Sc$_{13}$Os$_3$Br$_{16}$ [Pnnm] was studied in r2SCAN+rVV10, where its electronic density of states at the Fermi level N(E$_F$) equals 0.32 per eV per atom. Ca5Mg4Ag [P4/mmm] was studied in DFT (r2SCAN), where its electronic density of states at the Fermi level N(E$_F$) equals 0.77 per eV per atom. BaAgGa$_2$Si [Imm2] was studied in DFT (r2SCAN), where its reflectance at 450 nm equals 56 %, its reflectance at 550 nm equals 57 %, its reflectance at 633 nm equals 50 % and its reflectance at 650 nm equals 49 %. Cs$_2$UTeI$_5$ [I4mm] was studied in r2SCAN+U shifted to the HSE06 gap, where its n(E ⊥ c) at 589 nm equals 2.12 and its refractive index n$_c$ at 589 nm equals 2.37.